Calculated properties

r2SCAN+rVV10 gives the reaction Ga-O + HF → Ga-F + H-O of one molecule with one Ga-O bond in amorphous-phase Ga2O3 (precursor complex for attack at the Ga of one GaO5 unit, on a typical 1.84 Å bond whose leaving O is shared by 3 Ga at 99° and 129° to it) (remark: a learned potential made the glass; other bonds change too) a Ga–O distance for the scissile bond (attacked to departing atom) of 1.84 Å, a distance of the molecule's fluorine atom from the attacked gallium atom of 2.82 Å, a distance between the attacking molecule's fluorine and the transferring hydrogen of 1.01 Å and an O(leaving)–H(transferred) distance of 3.89 Å.